Computed values

compound & symmetry & case & theory & remark & result \\
\hline
anatase TiO2 supercell of 12 formula units with 4 Zn and 8 Ta substituting for Ti & - & lowest-energy configuration found, relaxed to zero stress, space group P-1 & DD-PBE0 on r2SCAN+rVV10 geometries & not checked against measurements & calculated band gap 4.8 eV \\
N3≡Ga• dangling bond near the SiO2/GaN polar-face interfaces & - & 0.7 Å into the GaN from interface 1, the Ga face, (0001), of GaN against SiO2, total charge 0, reaction: among the atoms of Ga-H + H′2, a step that breaks Ga-O, Ga-H and H-H and forms Ga-H and H-H & HSE06 + transition-state theory with a kT/h prefactor & one path at one site in one model; a more direct path may be much lower; not checked against measurements & lg(k_f/s⁻¹), ZPE-corrected, at 125 °C 2.0; lg(k_f/s⁻¹), ZPE-corrected, at 400 °C 6.7 \\
(CH3)3CNH2 adsorbed on Ru(0001) with an F precoverage of 11.8 nm⁻² & - & 1.02 nm² of surface per periodic cell & RPBE//rev-vdW-DF2 & the same calculation in rev-vdW-DF2 missed its lab check on clean surfaces & adsorption energy (negative values indicate binding) -0.54 eV; change in adsorption energy relative to the clean surface (positive = weaker binding) -0.23 eV \\
Re single atom + V_Se(top) + V_Se(bottom), nearest pair, in free-standing 1T-PtSe2 monolayer & - & - & r2SCAN+rVV10 & this method missed its lab check; a lower state that displaces an atom of the sheet isn't counted & E_bind at the most favourable binding site, free-atom reference, positive when bound 5.62 eV; most favorable site energy measured from bulk rhenium 2.34 eV \\
amorphous Hf0.5Zr0.5O2 on amorphous SiO2 & - & O atom (bonded to 1 Si at 1.64 Å, 1 Hf at 2.21 Å and 1 Zr at 2.21 Å; 4.5 Å from the defect's centre; 0.9 Å into the amorphous Hf0.5Zr0.5O2 from the interface) at an O vacancy (charge 0; 3.1 Å into the amorphous SiO2 from the interface) in a stack & PBEsol ΔSCF on HSE06 geometries & atoms' shifts narrowly missed their lab check; one small model of the interface & defect-induced shift in the O 1s binding energy of the same atom -0.02 eV; initial-state contribution to the O 1s core-level shift relative to the same atom without the defect 0.01 eV; final-state relaxation contribution to the O 1s BE shift vs. the same atom with no defect -0.03 eV \\
a 2-atom Co cluster on α-cristobalite SiO2(101) with 4.9 Si-H per nm² & - & lowest form found, unreacted with the surface & HSE06+D3(BJ)//r2SCAN+rVV10 & the same calculation in r2SCAN+rVV10 missed its lab check; rests on an intact structure that is metastable against reacting with the surface; the flat form may be barely stable, or a saddle & −E_form per atom of the adsorbed cluster, relative to isolated adatoms (positive = stable) 0.93 eV; adatom detachment energy (one atom, final state an isolated adatom) 1.86 eV; average binding energy per atom of the supported cluster, free-atom reference (positive = bound) 0.99 eV \\
Al3Ru2 & #139 & freestanding 2.86-nm-thick (001)-oriented thin film, slab of 20 atomic planes cleaved to leave Al 1.26 Å above the underlying Ru plane on each face, conduction along [110] at 300 K & PBEsol + non-self-consistent spin-orbit coupling on rescaled r2SCAN geometries & not checked against measurements & Sharvin conductance per unit width with E_F shifted by -0.2 eV 22.4 G₀/nm; Sharvin conductance per unit width with E_F shifted by -0.1 eV 20.0 G₀/nm; Sharvin conductance per unit width with E_F shifted by +0.1 eV 16.9 G₀/nm; Sharvin conductance per unit width with E_F shifted by +0.2 eV 15.6 G₀/nm \\
molybdenum & #229 & ordered alloy with magnesium at a site fraction x = 1/16 on the molybdenum sublattice, Mo15Mg cell in Pm-3m, no net charge, uniaxial-stress tension in [100], other stress components zero & DFT-r2SCAN & - & transverse strain perpendicular to the loading direction and to [010] at 13.6% tensile strain -3.7 %; transverse strain perpendicular to the loading direction and to [010] at 15% tensile strain -4.2 %; transverse strain perpendicular to the loading direction and to [010] at 17.5% tensile strain -5.2 % \\
MgZnO2 (Pmc21) with F on 3.12% of the O sites (1.3×10²¹ cm⁻³) & - & ordered alloy, periodic array of neutral dopants, site beside 2 Mg and 2 Zn, at the undoped r2SCAN lattice, site symmetry m, no spin-orbit coupling & TASK on r2SCAN geometries & the same calculation in HSE06 missed its lab check; another form is close in energy, and other methods may prefer it & Fermi level relative to the valence band maximum 4.633 eV; absorption-edge blueshift 0.866 eV; electron optical effective mass 0.526 m₀; unscreened plasma frequency 1.86 eV \\
C_Si at the CSL interface between B20-type CoSi(001) and bcc Ta(110) & - & area per solute 1.15 nm², surface cell ratio 6:15, relative rotation 1°, residual Ta strain 2.7% / -3.2% & RPBE & the same calculation in r2SCAN missed its lab check; an idealized interface, with no sites tried inside the Ta; a lower structure may exist; a lower, rearranged form isn't counted; the interface was relaxed in a higher electronic state; the host has moments that may be an artifact; the conductor would break within itself first & change in Griffith work of interfacial separation per solute atom (Rice-Wang, negative if embrittling), solute on the tantalum fracture surface -0.36 eV \\
Sr,Ta-codoped polar orthorhombic HfO2 (Pca2₁) with 6.25% Sr and 12.5% Ta on the cation sites & - & zero stress, single Hf26Ta4Sr2O64 SQS, homogeneous polarization switching via the tetragonal phase & r2SCAN+rVV10 & this method missed its lab check; real films switch at far lower fields & ideal coercive field from the steepest point of the switching energy profile, forward 11.9 MV/cm; backward-switching intrinsic E_c, from the steepest gradient of the energy–polarization path 16.0 MV/cm \\
ordered Hf0.5Zr0.5O2 & #7 & vacancy–W defect pair (VHf–WHf), polar orthorhombic phase, alternating Hf/Zr (001) layers, charge state -3, S = 1/2, approximately C1 symmetry & DD-PBE0 on HSE06 geometries & - & combined contribution of all hafnium atoms to the net spin magnetisation 0.01 electrons; combined contribution of all oxygen atoms to the net spin magnetisation 0.22 electrons; combined contribution of all tungsten atoms to the net spin magnetisation 0.73 electrons; combined contribution of all zirconium atoms to the net spin magnetisation 0.04 electrons \\
bare Ir(111) & - & surface Ir atom (bonded to 9 Ir, and to N of the adsorbate; 0.1 Å above the adsorbate-free surface's top heavy atom) beside reacted SiH2(NMe2)2 (split into C4H12N2Si (on Ir) and 2 × H (on Ir)), coverage 0.98 per nm² & r2SCAN ΔSCF on r2SCAN+rVV10 geometries & its lab check passed, but had no case like this; other products may be lower & Ir 4f7/2 core-level binding energy relative to E_F (calibrated against one experimental peak) 60.69 eV; Ir 4f7/2 relative binding energy (substrate line set to zero) -0.12 eV; initial-state contribution to the substrate-referenced iridium 4f7/2 binding-energy shift -0.21 eV; final-state component of the Ir 4f7/2 CLS (referenced to the substrate line) 0.09 eV \\
pristine Au(111) & - & band of the Au-Si stretch of Si bonded to Au and three C (mixed with the skeletal bend at Si bonded to Au and three C; one mode per cell) at the reacting site after the step SiMe3(NMe2) → SiMe3* + NMe2*, cell covering 1.2 square nanometres & DFT-PBEsol & such values missed their lab check in r2SCAN+rVV10; the real surface's full reconstruction is left out; the product may have lower forms & vibrational frequency in the harmonic approximation 292 cm⁻¹ \\
monoclinic zirconia & #14 & Ti–C defect pair (TiZr–CO), charge +1, spin 1/2, on the O site with 3 Zr at a mean 2.09 Å, about C1 symmetry, nucleus: Ti with 1 C at 1.97 Å and 6 O at 1.98 to 2.28 Å, part of the defect, 1.97 Å from the atom with the most spin & r2SCAN on HSE06 geometries & transition-metal guests' couplings missed their lab check; this charge is never the stable one; much of the isotropic part may be the PAW potential's error; the orbital term is left out, and may be large; in a test radical the isotropic part was over 25% off the all-electron value & isotropic HFCC of titanium-47 1.34 MHz \\
tantalum disilicide & #180 & In impurity, chemical-potential range limited by precipitation of the pure elements or by vacancies forming spontaneously, without other compounds as competing phases & RPBE on r2SCAN geometries & not checked against measurements & activation energy for interstitial diffusion at equilibrium under Ta-rich conditions, referenced to the most stable site 6.35 eV; activation energy for interstitial diffusion at equilibrium under Si-rich conditions, referenced to the most stable site 5.69 eV \\